Simulation summary

Calculations on Cu4ZrO4 (space group P2_1/c) with r²SCAN yield a net magnetic moment μ of 0.00 μB per atom.

With HSE06, we obtain for Y2ZnRuO6 (space group P2_1/c) a computed smallest valence-to-conduction band separation at the same k-point of 2.04 eV and a density ρ of 6.39 g cm⁻³.

With r²SCAN, we obtain for BaCaPd2O5 (space group P21212) a mean atomic volume of 15.2 Å3/atom.

With r2SCAN+rVV10, we obtain for Bi2SiSe5 (space group R-3m) a ΔEf of -0.21 eV/atom.

With r2SCAN+rVV10, we obtain for Ga2AlSbTe6 (space group P1) a computed smallest valence-to-conduction band separation at the same k-point of 1.14 eV.

With r2SCAN+D4, we obtain for GeSb4Se4 (space group R-3m) a mean atomic volume of 28.3 Å3/atom.

With r2SCAN+rVV10, we obtain for BaSrPb2Sn2 (space group P2/m) a mean atomic volume of 34.8 Å3/atom.

Calculations on the (110) surface of NaBaTiTaO6 (space group F-43m) with r²SCAN yield a surface formation energy of 1.23 J m⁻².

With r2SCAN+U, we obtain for MnRuO4 (space group I41md) a signed distance to the hull of all other phases (positive above) of 7 meV atom⁻¹.

With r2SCAN+rVV10, we obtain for Bi2ZnZrO6 (space group Pba2) a ΔEf of -2.09 eV/atom.

With r²SCAN, we obtain for Cu2RhO2F (space group C2/m) a net magnetic moment μ of 0.00 μB per atom.

Calculations on CoFeSe3 (space group C2/c) with r2SCAN+rVV10 yield a density ρ of 6.13 g cm⁻³, a cohesive energy (E_coh) of 3.87 eV/atom and a total DOS at the Fermi energy of 0.317 per eV per atom.